{"formula": "bixbyite In2O3", "sg": "Ia-3", "case": "K on In's site, S6-symmetric In site, charge -2", "xc": "HSE06", "on-site spring constant k_min of potassium in the most compliant direction [eV/Å²]": 3.4, "intermediate principal on-site spring constant k_mid of potassium [eV/Å²]": 9.2, "maximum principal value of the onsite force-constant tensor Φ_ii of the potassium atom [eV/Å²]": 9.2}